{"formula": "Ca2La2Pd2CuAg", "sg": "Cm", "case": "at 1.5 GPa", "xc": "r2SCAN", "longest distance from Ca to its first shell of neighbours [Å]": 3.149, "change in volume [%]": -2.691}
{"formula": "Cu4AlInS6", "sg": "Cm", "case": "+2% uniaxial strain along [001]", "xc": "r2SCAN", "lattice constant a [Å]": 6.535, "lattice constant b [Å]": 11.26, "lattice constant c [Å]": 6.656, "density [g/cm³]": 4.269, "mean distance to the nearest neighbour [Å]": 2.282, "shortest distance from Cu to its first shell of neighbours [Å]": 2.252}
{"formula": "W2MoCo3", "sg": "Pmm2", "xc": "HSE06", "calculated band gap [eV]": 0.00}
{"formula": "CuSnAgIn", "sg": "Pmm2", "xc": "LDA", "remark": "doubtful: it includes the strain energy of another functional's geometry", "energy of formation [eV per atom]": 0.12}
{"formula": "Ti5NbCo6", "sg": "Immm", "xc": "LDA", "density of states within about 0.4 eV of the Fermi level [states/eV per atom]": 0.930}
{"formula": "PbFBr", "case": "sheet", "xc": "LDA", "hole mass (harmonic mean over directions) [m_e]": 0.841, "mean in-plane Young's modulus of the sheet [N/m]": 52.97}
{"formula": "Zn2Pb3S3Se2", "sg": "R-3m", "xc": "PET-OMat-S (machine-learned potential)", "remark": "without LO-TO splitting", "top optical phonon [cm⁻¹]": 248}
{"formula": "Mn5Pd", "sg": "P-3m1", "xc": "PBEsol", "remark": "doubtful; without LO-TO splitting", "top optical phonon [cm⁻¹]": 305}